A hafnium dopant on a zirconium site (site 3 of 3) in trigonal ZrNbCN (#156) (16.7% Hf) was studied in DFT-r2SCAN, where its lattice parameter a equals 3.132 angstrom, its c-axis length equals 16.58 angstrom, its doped-site bond distance d_avg, averaged over the 6 nearest neighbours equals 2.282 angstrom and its ΔV/V (per-atom volumes) equals -0.320 %.